Simulation summary

crystal & symmetry & system & method & remark & result \\
\hline
the reaction Ru(acac)3(g) + 3/2 CH3CH2OH(g) → Ru(s) + 3/2 CH3CHO(g) + 6 C2H4(g) + 3 CO2(g) & - & acac: acetylacetonate & r²SCAN+rVV10//rev-vdW-DF2 & this method missed its lab check, putting depositions too far uphill & reaction energy (electronic) 5.30 eV; Δ$_r$G at 200 °C, p$_i$ = 1 bar for every gas -1.34 eV; Δ$_r$G at 300 °C, p$_i$ = 1 bar for every gas -2.58 eV; Δ$_r$G at 400 °C, p$_i$ = 1 bar for every gas -3.80 eV \\
InAl$_7$N$_8$ & Cm, monoclinic & Si in an interstitial position (Si$_{i}$), ordered structure, atoms exchanged with the bulk elements & rev-vdW-DF2 with HSE06 band edges & a lower state may be missing; the guest may have taken a host atom's site; not converged with the cell's size; an unsure finite-size correction; not checked against measurements & midgap formation energy 5.19 eV; energetically most favorable charge state, Fermi level halfway between VBM and CBM 4 e \\
sphalerite-structure GaN:(Zn,Ti) with 25 at.% Zn and 25 at.% Ti relative to all cations & - & unstressed, disorder represented by a single Ga$_{24}$Zn$_{12}$Ti$_{12}$N$_{48}$ quasirandom cell & r²SCAN+rVV10 & - & average volume per cation 23.32 Å3 \\
Si(100)-2×1:H, with a single H on every dimer atom & - & reaction Si3H8 → SiH(SiH3)2* + H* (opening one of the surface's Si-Si bonds), 1.18 nm² surface unit cell & rev-vdW-DF2//r²SCAN+rVV10 & r2SCAN+rVV10 missed its lab check on barriers & transition-state energy relative to the adsorbed state 2.15 eV; transition-state energy referenced to the reactants at infinite separation 1.70 eV \\
Co(acac)3 adsorbed on Al/Co-terminated CoAl(110) & - & acac: acetylacetonate & rev-vdW-DF2 & - & shortest C-Co distance (adsorbate C, surface Co) 2.02 angstrom; shortest O-Al distance (adsorbate O, surface Al) 1.89 angstrom; shortest O-Co distance (adsorbate O, surface Co) 1.95 angstrom; longest C-C bond length in the adsorbate 1.52 angstrom; longest Co–O bond in the adsorbed species 1.97 angstrom; longest C–O bond in the adsorbed species 1.46 angstrom \\
3C-SiC (F-43m) containing 3.0×10²¹ cm⁻³ of substitutional N_C (6.25% of the C sublattice) & - & neutral dopants in a periodic supercell, undoped r2SCAN lattice parameters, without SOC & TASK on r²SCAN geometries & not checked against measurements & penetration of the Fermi level into the rigid conduction band of the undoped host filled with as many electrons 1.031 eV; N(E$_F$) of the undoped host with rigid bands filled to the same electron concentration 5.2e+21 per eV per cm³ \\
beta-trisilicon tetranitride & - & - & HSE06 & - & Si-N bond length (4 nearest N atoms) 1.73 angstrom; Si–N bond-stretching force constant (4 nearest N neighbours) 16.1 eV/Å² \\
the reaction 3 AlH3(N(CH3)3)(g) + 2 MoOF4(g) → Mo(s) + MoO2F2(g) + 3 AlHF2(g) + 3 N(CH3)3(g) + 3 H2(g) & - & - & ωB97M(2) with measured sublimation enthalpies & the same calculation in ωB97M-V missed its lab check & Δ$_r$H(298 K) -5.73 eV \\
densified amorphous SiO2 & - & one CH4 molecule, at one cell's lowest site, centred 2.45 Å from the nearest atom of the undisturbed glass, closest contact H to O 2.18 Å & rev-vdW-DF2 on r²SCAN+rVV10 geometries & not checked against measurements; the glass is a bond-switching model & incorporation energy relative to the isolated gas species (negative if bound) 0.55 eV \\
amorphous 1:3:6 indium-gallium-zinc oxide & - & Zn atom (bonded to 4 O; 3.90 Å from the defect) at an O vacancy (charge 0; the missing O was bonded to 1 Ga and 3 Zn; nearest metals Zn at 2.1 Å, Zn at 2.1 Å, Zn at 2.5 Å, Ga at 2.6 Å and Ga at 3.1 Å) & HSE06 on r²SCAN geometries & such values missed their lab check; a learned potential made the glass; the sign means little, as η is near 1 & ⁶⁷Zn NQCC (C_Q) -16.6 MHz \\
gas-phase reaction GaMe2(NEtMe) → GaMe(NEtMe) + Me & - & - & ωB97M-V//PBE0-D3(BJ) & not checked against measurements & bond dissociation enthalpy at 298 K 323.1 kJ/mol; reaction Gibbs free energy at 298 K and 1 bar 279 kJ/mol; reaction Gibbs free energy at 500 K and 1 bar 247 kJ/mol; reaction Gibbs free energy at 700 K and 1 bar 215 kJ/mol \\
zinc-blende indium monophosphide & F$\bar{4}$3m, cubic & B in an interstitial position (B$_{i}$), at the global minimum of its migration energy profile & HSE06 & a rival form or path lies close; the same calculation in r2SCAN missed its lab check & trace of the relaxation volume tensor for q = +1, E$_F$ at the VBM 20.0 Å3; ΔV$_{rel}$ (q = +1, E$_F$ = E$_C$) 34.2 Å3 \\